First-principles data

When B in Si(001) (strain +3.5%, Δμ_As = −0.04 eV) is calculated with r²SCAN, the excess surface free energy per unit area is 0.590 J/m^2, the potential at the clearing threshold is -0.881 eV, the average surface stress σs is 2.00 N/m, the distance in μ from phase coexistence is 0.76 eV and the seg. energy is 0.0631 eV.
When Ge in Si(001) (strain −3%, Δμ_Sb = −0.07 eV) is calculated with r²SCAN, the excess surface free energy per unit area is 0.410 J/m^2, the potential at the clearing threshold is -0.983 eV, the distance in μ from phase coexistence is 0.91 eV and the seg. energy is -0.0436 eV.